[r2SCAN] tetragonal ordered Zr₀.₅Ti₀.₅N in P4/mmm, tetragonal, (110) facet: work function φ = 2.25 eV
[r2SCAN] orthorhombic GdNiO₃ in Pnma, orthorhombic, neutral O vacancy (V_O), O-rich growth conditions: formation energy E_f = 2.61 eV